Calculated properties

| compound | symmetry | case | functional | remark | result |
|---|---|---|---|---|---|
| monoclinic HfO2 | P21/c | Nb on Hf's site, charge -1, spin 1, about C1 symmetry, nucleus: O with 3 Hf at 2.12 to 2.23 Å and 1 Nb at 2.22 Å, 2.22 Å from the atom with the most spin | r2SCAN on HSE06 geometries | in a test radical the isotropic part was over 25% off the all-electron value | isotropic ¹⁷O hyperfine coupling a -2.24 MHz; axial ¹⁷O hyperfine coupling b (A∥ = a + 2b) -2.17 MHz |
| alpha-quartz SiO2 | P3221, #154 | complex of boron at the silicon position and fluorine at the oxygen position (BSi–FO), charge -1, spin 1/2, about C1 symmetry, nucleus: O with 2 Si at 1.59 to 1.65 Å, 1.65 Å from the atom with the most spin | DD-PBE0 on HSE06 geometries | this charge is never the stable one | isotropic ¹⁷O hyperfine coupling a -126 MHz; axial ¹⁷O hyperfine coupling b (A∥ = a + 2b) -12.0 MHz; quadrupole coupling eQVzz/h of ¹⁷O -5.26 MHz; net spin on the atom (in its Voronoi cell) 0.088 electrons |